Simulation summary

With r2SCAN+rVV10, we obtain for B1 CdO (remark: doubtful: so small a gap may close between the k-points) a calculated bandgap of 0.02 eV. In the lab, CdO (Fm-3m) shows an optical gap of 2.1 eV (mostly optical gaps, may exceed electronic gap).
Calculations on monoclinic AlNbO<sub>4</sub> with PBEsol yield a calculated bandgap of 3.57 eV.
Calculations on a free-standing 2D crystal of BiSbSe<sub>2</sub>Te with WC yield a calculated bandgap of 0.82 eV.
Calculations on the (110) AlInSb<sub>2</sub> surface in I-42d, No. 122 (6.7 Å film) with HSE06@PBE yield a calculated bandgap of 0.58 eV.
With B3LYP, we obtain for As<sub>5</sub>O<sub>12</sub>Sb<sub>3</sub> in P1, No. 1 a calculated bandgap of 4.80 eV.
Calculations on ZrMoP2 in Imm2 with WC yield a calculated bandgap of 0.00 eV.
With HSE06, we obtain for SSn in Pnma, No. 62 a calculated bandgap of 1.06 eV. Measurements on SSn (Pnma) find a band gap of 1.08 eV (orthorhombic).
With GLLB-SC, we obtain for a free-standing 2D crystal of 2H-Te<sub>2</sub>W (1 layer) a calculated bandgap of 1.56 eV. When Te2W (1T') is measured, the band gap is 0.06 eV (monolayer, film, epitaxial, approximate, spin-orbit gap, STS and ARPES).